Simulation summary

Calculations on a bilayer of GaSe-type GaInS2 (S-Ga-In-S from the bottom) on GaSe in AbbA BccB stacking (stacking listed bottom to top, anions in uppercase, layers strained to a common in-plane lattice constant) with r²SCAN+rVV10 (remark: not checked against measurements) yield an E_VBM − E_vac (top-side vacuum, k at 0.14 of Γ→K) of -6.296 eV, a contribution of layer 1 from the bottom to the valence band maximum of 70 %, a contribution of layer 2 from the bottom to the valence band maximum of 30 %, a Γ-point CB edge position vs. top vacuum level of -4.489 eV, a layer 1 contribution to the CBM (layers counted from the bottom) of 9 % and a layer 2 contribution to the CBM (layers counted from the bottom) of 91 %. With r²SCAN+rVV10, we obtain for the reaction Ti-O + H2 → Ti-H + H-O of one molecule with one Ti-O bond in SrTiO3 with an amorphous structure (at one 1.8 Å bond picked as typical, with the attacked Ti bonded to 4 O, and the leaving O to 1 Ti and 4 Sr at angles of 83°, 86°, 106° and 120° to the bond, in the product) (remark: a learned potential made the glass; other bonds change too; reducing the cations instead may be far more favourable; the attacked bond doesn't fully break) a distance of the departing oxygen atom from the attacked titanium atom of 2.03 angstrom, a Ti···H separation of the attacked centre and the guest molecule's attacking atom of 1.85 angstrom, a distance between the attacking H of the molecule and the transferred H of 3.37 angstrom and a distance d(O–H) between the leaving and transferred atoms of 0.99 angstrom. With r²SCAN+rVV10, we obtain for the reaction Si-C + HBr → Si-Br + H-C of one molecule with one Si-C bond in amorphous SiOCN network in which 11% of the atoms are hydrogen (simulation cell Si40O40N18C10H14) (reacting bond 1.98 Å, picked for a low TS and a low product, attacked Si CN = 2 O + 1 N + 1 C, leaving C CN = 2 H + 2 Si, angles to the bond 97°/109°/140°) (remark: the glass is a bond-switching model) a ZPVE contribution to the reactant-complex energy (w.r.t. the infinitely separated molecule and glass) of 0.04 eV, a zero-point energy correction to the transition-state energy relative to the free gas and the empty glass of -0.01 eV and a zero-point energy correction to the reaction energy (relative to the free gas and the empty glass) of 0.17 eV. With HISS + one-dimensional multiphonon theory with HSE06 coupling, we obtain for the Mg_Zn–v_Zn pair in InGaZnO4 (No. 10) (ordered-cation model, N↑ − N↓ equivalent to 1 μB at q = +1 and 0 μB at q = 0) (remark: one charge is never the lowest (negative U); other routes probably dominate; such values missed their lab check badly, and real capture can be far faster) a direct non-radiative multiphonon capture cross-section for electrons at room temperature, defect initially in charge state +1 of 1.3e-15 cm². With r²SCAN-D4//ωB97X-D3(BJ) (ωB97X-V for some structures), we obtain for gas-phase Ni(acac)2 + HCOOH ⟶ Ni(HCOO)(acac) + H(acac) (Hacac: acetylacetone (enol), acac: acetylacetonate) (remark: the same calculation in ωB97M-V missed its lab check on activation energies; the saddle lies below the separated products; a ground state's spin is unsure) an activation enthalpy ΔH‡ at 298 K for the triplet pathway from isolated reactants of -6.7 kJ/mol. With PBEsol on r²SCAN+rVV10 geometries, we obtain for perovskite BaTiO3 with 4 Ba replaced by Na and 4 Ti by Ta in a supercell of 8 formula units (monoclinic Cc, single special quasirandom structure at zero stress, pseudocubic axes a ≤ b ≤ c) (remark: not checked against measurements) an avg. O Born effective charge (BEC, aa component) of -3.12 e, a mean Born effective charge Z*_bb of O of -3.04 e and a ⟨Z*_cc⟩ of O of -3.04 e. Calculations on a regular Si-O bond near the interface of HfSiO4 on Si(001) (0.1 Å into the Si from interface 1, the upper (001) face of Si against HfSiO4, total charge 0, reaction: Si-O + HF → Si-F + H-O) with RPBE (remark: one path at one site in one model; not checked against measurements) yield an initial-state energy relative to the isolated neutral site and gas-phase HF of 0.20 eV. With HSE06-D3(BJ)//r²SCAN+rVV10, we obtain for the reaction SiH3* + H* → SiH4(g) (recombinative desorption) at two neighbouring top atoms (Ga-SiH3 and Ga-H) on otherwise H-covered GaN(0001) (H on three top atoms in four, 1.05 nm² cell) (remark: r2SCAN+rVV10 missed its lab check on barriers; a higher saddle may lie on the way; the saddle covers only a later part of the step; the saddle covers only part of the step; the surface rearranged as it relaxed) a reverse activation energy from the adsorbed products of 0.20 eV. With PBEsol, we obtain for the Mg cluster of 3 atoms on the hydroxylated α-Al2O3(0001) surface, with 15.3 bridging OH per nm² (most stable configuration found, no reaction with the surface) (remark: the same calculation in r2SCAN+rVV10 missed its lab check; may include a change of the surface itself) a binding energy per atom relative to isolated adatoms (positive = bound) of 0.31 eV, a detachment energy of one atom to an isolated adatom of 0.87 eV, an E_form per atom (vs. bulk metal) of 0.99 eV and a per-atom atomisation energy of the adsorbed cluster into gas-phase atoms, leaving the clean slab of 0.73 eV. With r²SCAN with HSE06 band edges, we obtain for Pt_Zr in ordered Hf0.5Zr0.5O2 (No. 2) (ordered phase of the alloy) (remark: spin-orbit coupling matters here, and is left out; less sure for a partly filled d or f shell; an unsure finite-size correction; the host's gap may be too narrow) a charge-state transition level (4-/2-) referenced to the VBM of 4.51 eV and a charge-state transition level (4-/2-) under the CBM of 0.87 eV. Calculations on Sb on Te's site in ZnTe (F-43m) (charge -1, no free-carrier scattering, 1e20 defects/cm³) with r²SCAN + T-matrix and Boltzmann transport (remark: this method missed its lab check on dopants that give free carriers; the defect's scattering is probably a little low; the change in the bonds probably reaches beyond the atoms calculated) yield a lattice thermal conductivity κ_L at room temperature including only the force-constant perturbation of the defect of 17.2 W/mK. With HSE06, we obtain for a Si vacancy near the SiO2/Si(001) interface (model 3) (2.1 Å deep on the Si side of interface 1, 4 Si bonds at the site) (remark: one site in one model; the defect moves or rebonds away from this site; includes a wider rearrangement of the stack; its rebonding leaves an atom further out short of a bond; this method missed its lab check; includes rebonding) a charge transition level above the Si VBM for +1 → 0, at the fixed geometry of the initial charge state of 1.22 eV, a reorganization energy in the final charge state, q = +1 → 0 of 0.76 eV and a total mass-weighted displacement, +1/0 of 10.8 amu^½ Å. With r2SCAN, we obtain for a Ga atom (bonded to 4 O; 3.72 Å from the defect) at an O vacancy holding one H (charge -1; as H on metal; the missing O was bonded to 1 Ga and 2 Zn; nearest metals Ga at 1.6 Å, Zn at 1.7 Å, Zn at 2.3 Å, Zn at 3.1 Å and Zn at 3.2 Å) in amorphous 1:1:4 indium-gallium-zinc oxide (remark: such values missed their lab check; a learned potential made the glass; metals trap two of the electrons, and in HSE06 such forms are almost never as stable as charge +1) a ⁷¹Ga quadrupolar coupling constant C_Q of 11.5 MHz and a quadrupole asymmetry parameter η of 0.34. With one-shot HSE06 on r²SCAN+rVV10 orbitals and geometries, we obtain for an unsupported ultrathin film of rutile-phase TiO2 (P42/mnm) consisting of 6 cation planes parallel to (110) (2×1 cell, bare, 2 Dy and 1 V_O per 38 Å² cell with Dy substituted for Ti, dopants in the middle layers) (remark: not checked against measurements; the k-mesh can miss a band edge; 4f levels left out) an ionisation energy on the higher-vacuum-level side of 8.50 eV and an ionization energy (IE) on the side with the lower vacuum energy of 7.82 eV. With HSE06 ΔSCF on r²SCAN geometries, we obtain for a Zn atom (neighbours O at 1.98, 1.99 and 2.01 Å; H at 1.76 Å; nearest metal Zn at 2.96 Å; 1.76 Å from the defect) at an O vacancy holding two H (charge +2; as one H on metal and a hydroxyl; the missing O was bonded to 1 In and 3 Zn; nearest metals Zn at 1.9 Å, Zn at 2.0 Å, In at 2.2 Å, Zn at 2.2 Å and Zn at 2.8 Å) in amorphous oxide of In and Zn in the atomic ratio 1:2 (remark: not checked against measurements; a learned potential made the glass; without the cell's charged background, about 0.2 eV higher per unit of positive charge) a XPS chemical shift ΔE_b of the Zn 2p level relative to its mean in the defect-free film of 0.58 eV. Calculations on the reaction H(g) + CH3* → CH2* + H2(g) (abstraction by a radical) at a surface C atom on otherwise hydrogen-terminated diamond(110) (H bonded to a neighbouring C, A = 1.07 nm² per cell) with r²SCAN+rVV10 yield a TS distance between the two H atoms that become bonded of 0.98 angstrom, a transition-state interatomic distance of the C–H bond broken in the reaction of 1.31 angstrom and a ν_i(TS), lower bound of 1125 cm^-1. With HSE06, we obtain for Fe_Si in zinc blende Si0.5Ge0.5 (an ordered alloy, charge -2, spin 2, about Td symmetry, nucleus: Ge with 4 Si at 2.39 to 2.40 Å, 9.92 Å from the atom with the most spin, mean of 12 alike) (remark: the isotropic part lacks core polarization) an isotropic ⁷³Ge hyperfine constant of 1.14 MHz and a ⁷³Ge anisotropic hf coupling A_aniso (A∥ = A_iso + 2A_aniso) of -0.06 MHz. With r²SCAN+rVV10, we obtain for a short-circuited metal/ferroelectric/metal stack of wurtzite Al0.67Sc0.33N (0001) on Pt(111), topped by Pd(111) (8 cation planes thick, ordered alloy with zigzag chains of the rarer cation, fcc Pt and fcc Pd strained to fit the film, abrupt single-domain model, polarized away from the top interface, at the interface that the polarization points away from) (remark: not checked against measurements) a number of contacts from film N to electrode Pd, normalized by interface area of 10.9 per nm², a shortest contact distance between film N and electrode Pd atoms of 2.07 angstrom, a mean separation of film N and electrode Pd atoms in contact across the interface of 2.11 angstrom, a number of contacts from film Sc to electrode Pd, normalized by interface area of 14.5 per nm², a shortest contact distance between film Sc and electrode Pd atoms of 2.65 angstrom and a mean separation of film Sc and electrode Pd atoms in contact across the interface of 3.34 angstrom. Calculations on nitrogen substituting for oxygen near the interface of amorphous HfO2 on amorphous InGaZn4O7 (a-InGaZn4O7 side, 6.5 Å from interface 2, local coordination 1 Ga + 1 In + 2 Zn) with HISS (remark: one site in one model; shallow levels aren't counted; includes a wider rearrangement of the stack; a more oxidized form may be more stable) yield a q(E_F = E_VBM), a-InGaZn4O7 of 5 e and an equilibrium charge state at E_F = E_C in a-InGaZn4O7 of -1 e. Calculations on K_i in wurtzite CdS (No. 186) with HSE06 + a hydrogenic model with r²SCAN's band mass (remark: a lower state may be missing; this method missed its lab check) yield a charge-state transition level (0/+) referenced to the VBM of 2.20 eV and a charge-state transition level (0/+) under the CBM of 0.03 eV. With rev-vdW-DF2, we obtain for an ordered monolayer of the carboxylic acid C12H22O2 (R-COOH → RCOO* + ½ H2, R = undec-10-enyl) on clean rhodium (111) surface (molecules packed at 5.36 per nm², 1 to a cell) (remark: this kind of calculation missed its lab check; such changes were mostly too negative) a work-function modification Δϕ due to the coating of -1.40 eV. Calculations on 2H-MoSe2 (P63/mmc) with Re on 4.17% of the Mo sites (6.7×10²⁰ cm⁻³) (bulk layered crystal, periodic array of neutral dopants, at the undoped r2SCAN+rVV10 lattice, no spin-orbit coupling) with LAK on r²SCAN+rVV10 geometries (remark: not checked against measurements) yield a scattering potential of the dopant for conduction electrons (product of cell volume and r.m.s. matrix element, wave vector change 0.63 Å⁻¹, 0.01 eV from the band edge) of 21 eV Å³. Calculations on As on Si's site at the threading edge (a-type) dislocation in SiC (P63mc) (4H polytype, Burgers vector 1/3⟨11-20⟩, line along [0001], glide plane (1-100), lowest core structure found, one defect per 10.1 Å of line) with dielectric-dependent r²SCAN hybrid on r²SCAN geometries (remark: the same calculation in r2SCAN missed its lab check in Si; may not be converged with the cell's size; a better reconstructed core would probably bind less) yield a dislocation binding energy with the Fermi level at the middle of the band gap, positive if attractive, defect charge +1 in the bulk and 0 at the dislocation core of 1.64 eV. With r²SCAN+rVV10, we obtain for the band of the antisymmetric C-H stretch of CH3 bonded to N (the higher in wavenumber of 2 such; one mode per cell) at the reacting site before the step N-Hf(NH2)(NEtMe)2* + NH3 → N-Hf(NH2)2(NEtMe)* + HNEtMe (earlier: Hf(NEtMe)4 binds at N-H and loses NEtMe as HNEtMe, then NH3 replaces the grafted group's NEtMe with NH2, releasing HNEtMe) on β-Si3N4(0001) covered with NH2 (6.0 nm⁻²) and NH (6.0 nm⁻²) (1.5 nm² per periodic cell) (remark: not checked against measurements) an out-of-plane IR intensity per cell of 0.0 km/mol.